DFT results

At the PBEsol level, a free-standing 2D crystal of ZrSnSSe3 (+2% in-plane uniaxial strain perpendicular to the shortest lattice vector) shows an E_strain of 2.420 meV per atom and a uniaxial stress (tension positive) of 0.954 N/m.

According to GAM, LaMoN3 in P21/m (+2% biaxial strain parallel to (001), zero out-of-plane strain) has an E_strain of 8.990 meV per atom and a mean in-plane stress σ∥ (positive = tensile) of 4.582 GPa.

At the LDA level, FeSi-type RuGe (-0.75% [001] uniaxial strain) shows an E_strain of 0.394 meV per atom and a uniaxial stress (tension positive) of -1.209 GPa.

According to PET-OMat-S (machine-learned potential), CsNpAgS3 in Cmcm (+1.2% (001) biaxial strain) has an E_strain of 1.607 meV per atom and a mean in-plane stress σ∥ (positive = tensile) of 0.740 GPa.

According to PBEsol, Y2C3N6 in R-3c (+1.2% (0001) biaxial strain) has an E_strain of 1.134 meV per atom and a mean in-plane stress σ∥ (positive = tensile) of 1.124 GPa.

According to PBEsol, Cd5SSeTe3 in R3m (+4.5% biaxial strain parallel to (0001), zero out-of-plane strain) has an E_strain of 34.83 meV per atom and a mean in-plane stress σ∥ (positive = tensile) of 3.810 GPa.

According to PET-OMat-S (machine-learned potential), U2CoS5 in C2/c (+3% (001) biaxial strain) has an E_strain of 10.39 meV per atom and a mean in-plane stress σ∥ (positive = tensile) of 2.764 GPa.

According to PET-OMat-S (machine-learned potential), Mn4Co2GaSi in P-4m2 (-1.2% (001) biaxial strain) has an E_strain of 2.826 meV per atom and a mean in-plane stress σ∥ (positive = tensile) of -3.308 GPa.

According to r²SCAN+D3(BJ), TiSe5 in Cmcm (-1.2% (010) biaxial strain) has an E_strain of 3.295 meV per atom and a mean in-plane stress σ∥ (positive = tensile) of -1.739 GPa.

At the SevenNet-l3i5 (machine-learned potential) level, HfNiSi3 in P2/m (+1.6% (100) biaxial strain) shows an E_strain of 4.859 meV per atom and a mean in-plane stress σ∥ (positive = tensile) of 3.259 GPa.

According to MACE-MPA-0 (machine-learned potential), NbMo8 in I4/mmm (+1% (001) biaxial strain) has an E_strain of 5.711 meV per atom and a mean in-plane stress σ∥ (positive = tensile) of 5.636 GPa.

According to PET-OMat-S (machine-learned potential), V4Pd5Pt3 in C2 (+1.5% (001) biaxial strain) has an E_strain of 5.027 meV per atom and a mean in-plane stress σ∥ (positive = tensile) of 3.629 GPa.

According to r²SCAN+D3(BJ), Nb3TeI7 in P3m1 (+1.6% uniaxial strain along [11-20], other dimensions held) has an E_strain of 1.982 meV per atom and a uniaxial stress (tension positive) of 1.312 GPa.

According to GAM, In8As7Sb in P-4m2 (+1.2% (001) biaxial strain) has an E_strain of 1.485 meV per atom and a mean in-plane stress σ∥ (positive = tensile) of 0.675 GPa.

According to PET-MAD-S 1.6 (machine-learned potential), Bi2Se3 in P31c (+1% biaxial strain in the (10-10) plane) has an E_strain of 0.821 meV per atom and a mean in-plane stress σ∥ (positive = tensile) of 0.393 GPa.

According to r2SCAN, Ba3Sc4O9 in R-3 (-2% (0001) biaxial strain) (remark: doubtful: the cell's symmetry or starting geometry may have kept it from a lower structure) has an E_strain of 12.17 meV per atom.

According to r2SCAN, Ga7As6Sb in R3m (+1% biaxial strain in the (0001) plane) has an E_strain of 2.152 meV per atom and a mean in-plane stress σ∥ (positive = tensile) of 1.533 GPa.

At the PET-MAD-S 1.6 (machine-learned potential) level, In4AlN4Sb in R3m (+1% (0001) biaxial strain) shows an E_strain of 2.295 meV per atom and a mean in-plane stress σ∥ (positive = tensile) of 2.112 GPa.

According to PET-OMat-S (machine-learned potential), Mn3Co5 in Pmm2 (+3% (001) biaxial strain) has an E_strain of 12.61 meV per atom and a mean in-plane stress σ∥ (positive = tensile) of 6.744 GPa.

According to PBEsol, La5Ag4Cd in P4/mmm (+2% biaxial strain parallel to (001), zero out-of-plane strain) (remark: doubtful) has an E_strain of 6.900 meV per atom.

At the r²SCAN+rVV10 level, GeSc4Se7 in P-3m1 (+2.25% uniaxial deformation along [11-20], cell otherwise fixed) shows an E_strain of 3.598 meV per atom and a uniaxial stress (tension positive) of 2.186 GPa.

At the WC level, NaBrF2 in R-3m (-3.6% (0001) biaxial strain) shows an E_strain of 6.176 meV per atom and a mean in-plane stress σ∥ (positive = tensile) of -1.591 GPa.

According to SevenNet-l3i5 (machine-learned potential), Pt2Co3Ni2Al7 in P2/m (sheared by +3% between the [010] and [100] axes) has an E_strain of 2.736 meV per atom and a σ_shear of 2.314 GPa.

At the PET-OMat-S (machine-learned potential) level, LaCoNb2O7Br in P4/mmm (-1.5% (001) biaxial strain) shows an E_strain of 4.145 meV per atom and a mean in-plane stress σ∥ (positive = tensile) of -2.841 GPa.

According to MEAM (force field), FeCo7 in Fm-3m (-1% (001) biaxial strain) has an E_strain of 1.774 meV per atom and a mean in-plane stress σ∥ (positive = tensile) of -2.568 GPa.

According to r²SCAN+D3(BJ)-ATM, Sr4Te3 in R-3m (-2.4% uniaxial strain along [1-100], other dimensions held) has an E_strain of 3.538 meV per atom and a uniaxial stress (tension positive) of -1.179 GPa.

At the MACE-MPA-0 (machine-learned potential) level, chalcopyrite magnesium silicon arsenide in I-42d (sheared by +0.75% between the [100] and [001] axes) shows an E_strain of 0.159 meV per atom and a σ_shear of 0.283 GPa.

At the PET-MAD-S 1.6 (machine-learned potential) level, Lu2Sc6SbAs7 in Imm2 (+2% uniaxial strain along [010], other dimensions held) shows an E_strain of 4.650 meV per atom and a uniaxial stress (tension positive) of 3.353 GPa.

At the SevenNet-0 (machine-learned potential) level, Y2CoMnCSi2 in Cm (-3% uniaxial deformation along [001], cell otherwise fixed) shows an E_strain of 8.256 meV per atom and a uniaxial stress (tension positive) of -5.622 GPa.

According to PBEsol, Zr2NiS4 in Cm (-4.5% uniaxial deformation along [010], cell otherwise fixed) has an E_strain of 22.75 meV per atom and a uniaxial stress (tension positive) of -8.964 GPa.

According to PBEsol, Ti3Pd2PtIn3 in P-62m (+3.6% uniaxial deformation along [0001], cell otherwise fixed) (remark: doubtful) has an E_strain of 7.601 meV per atom.

According to PET-OMAD-S (machine-learned potential), Pb4SbAsBr2 in I-4m2 (+3% (001) biaxial strain) has an E_strain of 15.32 meV per atom and a mean in-plane stress σ∥ (positive = tensile) of 2.449 GPa.